Calculated properties

Task: estimate the HSE06 result for the B_{Mg} defect in cubic MgO in Fm3̄m, no. 225 (charge 0, spin 1/2, about C3v symmetry, nucleus: Mg with 6 O at 2.03 to 2.12 Å and 1 B at 2.53 Å, 2.53 Å from the atom with the most spin, mean of 3 alike).
Answer: ²⁵Mg quadrupolar coupling constant CQ -1.64 MHz, EFG asymmetry parameter η 0.71, net unpaired spin inside the atomic Voronoi polyhedron 0.006 electrons and s-orbital spin population in the atom's PAW sphere 0.001 electrons